formula	case	functional	remark	energy gain on capture of a neutral H atom from vacuum (Fermi level at the 4H-SiC conduction-band minimum, positive if exothermic) [eV]
C on Si's site with added H near the interface of nitrided SiO2 on 4H-SiC(11-20)	6.8 Å into the 4H-SiC from interface 1	HSE	one site in one model; not checked against measurements	2.00